MgGa2Se4 in P-42m by SCAN+rVV10 -> cell volume per atom 25.0 Å³/atom
MgSc2Se4 in I-42m by r2SCAN -> cell volume per atom 29.5 Å³/atom